First-principles data

At the HSE06 level, B2PAs [P-4m2, tetragonal] shows a calculated min. direct gap of 2.029 eV.
According to r2SCAN, Al4P2AsSb [I-4] has a calculated VBM–CBM gap of 1.54 eV.